Formula & System & Theory & Largest ∠F–Mo–F [deg] \\
\hline
gaseous Mo(CF3)F5⁻ & doublet, anion of: pentafluoro(trifluoromethyl)molybdenum & ωB97X-D3(BJ) & 174 \\